{"formula": "NiO", "sg": "R3̄m", "case": "+0.75% [11̄00] uniaxial strain", "xc": "DFT-PBEsol", "a-axis lattice constant [Å]": 2.938, "c-axis lattice parameter [Å]": 7.064, "volumetric mass density [g/cc]": 7.083, "average nearest-neighbor distance ⟨dNN⟩ [Å]": 2.059, "shortest Ni–X distance (X in the first shell) [Å]": 2.059, "d_max from Ni to its first coordination shell [Å]": 2.065, "experimental value": "unstrained NiO (NaCl type, rhombohedrally distorted, R-3m): a = 4.18 Å; unstrained NiO (trigonal, R-3m): density 6.79 g/cm³ (296 K, X-ray density)"}
{"formula": "Zr₄Te₅S", "sg": "C2/m", "case": "(010) plane strained biaxially by -3%", "xc": "DFT-r2SCAN", "a-axis lattice constant [Å]": 17.02, "b-axis length [Å]": 3.975, "c-axis lattice parameter [Å]": 7.771, "volumetric mass density [g/cc]": 6.694, "average nearest-neighbor distance ⟨dNN⟩ [Å]": 2.708, "shortest S–X distance (X in the first shell) [Å]": 2.491}
{"formula": "TaNbIr₆", "sg": "P6̄m2", "xc": "DFT-r2SCAN", "a-axis lattice constant [Å]": 5.550, "c-axis lattice parameter [Å]": 4.463, "volumetric mass density [g/cc]": 19.91, "average nearest-neighbor distance ⟨dNN⟩ [Å]": 2.739, "shortest Ir–X distance (X in the first shell) [Å]": 2.729, "d_max from Ir to its first coordination shell [Å]": 2.820}
{"formula": "BeAg₂SnSe₄", "sg": "I4̄2m", "xc": "DFT-r2SCAN", "a-axis lattice constant [Å]": 5.555, "c-axis lattice parameter [Å]": 12.69, "volumetric mass density [g/cc]": 5.594, "average nearest-neighbor distance ⟨dNN⟩ [Å]": 2.401, "shortest Sn–X distance (X in the first shell) [Å]": 2.576, "d_max from Sn to its first coordination shell [Å]": 2.576}
{"formula": "inverse spinel Mg2TiO4", "sg": "Imma", "xc": "DFT-PBEsol", "a-axis lattice constant [Å]": 5.928, "b-axis length [Å]": 5.960, "c-axis lattice parameter [Å]": 8.472, "volumetric mass density [g/cc]": 3.560, "average nearest-neighbor distance ⟨dNN⟩ [Å]": 1.968, "shortest Mg–X distance (X in the first shell) [Å]": 1.959, "experimental value": "Mg2TiO4 (Fd-3m): density 3.52 g/cm³ (single crystal, synthetic octahedral crystals, specific gravity)"}
{"formula": "CaAg₂S₂", "sg": "P3̄m1", "case": "at a pressure of 5 GPa", "xc": "DFT-HSE06", "a-axis lattice constant [Å]": 4.112, "c-axis lattice parameter [Å]": 6.661, "volumetric mass density [g/cc]": 5.447, "average nearest-neighbor distance ⟨dNN⟩ [Å]": 2.622, "shortest Ca–X distance (X in the first shell) [Å]": 2.804, "d_max from Ca to its first coordination shell [Å]": 2.804}
{"formula": "Ta₄Au", "sg": "Fmmm", "xc": "DFT-r2SCAN", "a-axis lattice constant [Å]": 3.445, "b-axis length [Å]": 4.569, "c-axis lattice parameter [Å]": 22.72, "volumetric mass density [g/cc]": 17.10, "average nearest-neighbor distance ⟨dNN⟩ [Å]": 2.833}
{"formula": "Fe₂CoNiGe₈", "sg": "Immm", "case": "(010) plane strained biaxially by -0.8%", "xc": "DFT-PBEsol", "a-axis lattice constant [Å]": 6.033, "b-axis length [Å]": 8.069, "c-axis lattice parameter [Å]": 7.990, "volumetric mass density [g/cc]": 6.920, "average nearest-neighbor distance ⟨dNN⟩ [Å]": 2.271, "shortest Ni–X distance (X in the first shell) [Å]": 2.294}